Calculated properties

Q: What does DFT (r2SCAN) give for tetrapalladium sulfide [I4/mmm, No. 139]?
A: The V/N is 15.9 Å^3/atom.